Simulation summary

formula, space group, case, method, remark, result
Si3N4 on the polar faces of GaN, -, N atom (bonded to 4 Si at 1.72 to 1.92 Å; 3.6 Å into the amorphous Si3N4 from the interface at the N face (000-1) of GaN) in a stack, HSE06, one small model of the interface, intrinsic-atomic-orbital (IAO) charge of N (ground state) -1.10 e
a-In–Ga–Zn–O with cation ratio In:Ga:Zn = 5:1:6, -, "O atom (bonded to 1 In, 1 Ga and 1 Zn; 2.92 Å from the defect) at an O vacancy holding two H (charge 0; as two H on metals; the missing O was bonded to 2 In and 1 Ga; nearest metals Ga at 1.8 Å, In at 2.1 Å, Zn at 3.0 Å, In at 3.2 Å and Zn at 3.4 Å)", r2SCAN, such values missed their lab check; a learned potential made the glass; includes a lasting rearrangement of the glass, quadrupole coupling C_Q of ¹⁷O 4.71 MHz; field-gradient asymmetry η 0.32
a-In–Ga–Zn–O with cation ratio In:Ga:Zn = 2:2:1, -, "O atom (bonded to 3 In and 1 Zn at 2.00 to 2.22 Å), melt-quench model no. 7, without defects", LAK on r2SCAN geometries, such values missed their lab check; a learned potential made the glass, quadrupole coupling C_Q of ¹⁷O -1.70 MHz
β-silicon nitride, P63/m, "Nb substituting for Si, N↑ − N↓ equivalent to 2 μB at q = -1 and 1 μB at q = -2", HISS, such values missed their lab check, "relaxation energy (charge -1, from the geometry of charge -2) 1.24 eV; Huang Rhys factor (charge -1, from the geometry of charge -2) 24; effective phonon energy (charge -1, along the -1/-2 configuration coordinate) 45 meV; relaxation energy (charge -2, from the geometry of charge -1) 0.89 eV; Huang Rhys factor (charge -2, from the geometry of charge -1) 20; effective phonon energy (charge -2, along the -1/-2 configuration coordinate) 38 meV"
molybdenum, Im-3m, Al substitutional, LAK + defect scattering theory, -, residual resistivity in the dilute limit 6.20 μΩ cm per at.%
bare Ru(0001), -, "reaction RuO4 → RuO3* + O* at a full inhibitor layer of 3-hexyne (bound by hexyne → C6H9* + ½ H2; 3.2 per nm²), 1.57 nm² cell, gas at 10 Pa", transition-state theory on r2SCAN+rVV10, "not checked against measurements; from a constrained structure, not a true saddle; the top may be a constrained point on the way into the layer; with estimated vibrations", log10 of the reverse rate constant in s⁻¹ (250 °C) -14.9; log10 of the reaction probability per collision (250 °C) 0.0
iridium, Fm-3m, Pd substitutional, LAK + defect scattering theory, spin-orbit coupling would change it, residual resistivity in the dilute limit 1.76 μΩ cm per at.%
a-InGaZnO4 at a low density of 5.24 g/cm³, -, "O atom (bonded to 1 In and 2 Ga at 1.83 to 2.13 Å), melt-quench model no. 2, without defects", r2SCAN with semicore states, such values missed their lab check; a learned potential made the glass, quadrupole coupling C_Q of ¹⁷O 3.74 MHz